Q: What does MACE-MPA-0 (machine-learned potential) give for a Hf_Y center (site 3 of 3) in Y₃ScO₆ (#146) (site fraction 1/9)?
A: The substitutional energy is 0.13 eV.

Q: What does r2SCAN+D4 give for Ga₄AsSb₃ (#160)?
A: The D(E) averaged from about 0.4 eV below to about 0.4 eV above EF is 0.027 states/eV per atom.